DFT results

HSE06 predicts that an Ag–vacancy defect pair (Ag_Zn–V_Zn) in B4 ZnO (charge 0, spin 1/2, about Cs symmetry, nucleus: Zn with 4 O at 1.94 to 2.01 Å, 2.01 Å from the atom with the most spin, mean of 2 alike) has an eQV_zz/h (⁶⁷Zn) of 18.9 MHz, a η_EFG of 0.46, a N↑ − N↓ in the atom's Voronoi cell of 0.003 electrons, a Ns↑ − Ns↓ in the atom's PAW sphere of -0.004 electrons, a spin-up minus spin-down p occupation in the atom's PAW sphere of -0.007 electrons and a d-projected spin magnetization within the atom's PAW sphere of 0.014 electrons.